Simulation summary

- Sr3Mn2O8 (R-3m): r2SCAN+U calculated density 4.66 g/cc, energy above the lowest-energy combination of other phases 30 meV per atom
- CaFeCrO4 (Imma): GGA-PBE calculated density 4.27 g/cc, energy above the lowest-energy combination of other phases 101 meV per atom, cohesive energy 5.31 eV per atom
- Fe2O3 (P1): r2SCAN+U calculated density 4.85 g/cc; vs expt.: Fe2O3 (hematite, R-3c): density = 5.2 g/cm³ (298 K)
- Ca4FeO5 (I4/mmm): r2SCAN+U calculated density 3.75 g/cc, energy above the lowest-energy combination of other phases 45 meV per atom
- NaAgS (C2/m): r2SCAN+rVV10 calculated density 4.38 g/cc, energy above the lowest-energy combination of other phases 74 meV per atom, cohesive energy 3.11 eV per atom
- ScNbCo4Be2 (P4/mmm): r²SCAN calculated density 6.87 g/cc, cohesive energy 4.76 eV per atom, N(E_F) 0.32 per eV per atom
- I (Ccce): r2SCAN+D3 calculated density 5.11 g/cc, energy above the lowest-energy combination of other phases 38 meV per atom, N(E_F) 0.11 per eV per atom; vs expt.: I2 (Cmce): density = 4.94 g/cm³ (293 K, given as specific gravity)
- LiBe2AlTe4 (I-42m): r2SCAN+rVV10 calculated density 4.57 g/cc, energy above the lowest-energy combination of other phases 41 meV per atom, cohesive energy 3.50 eV per atom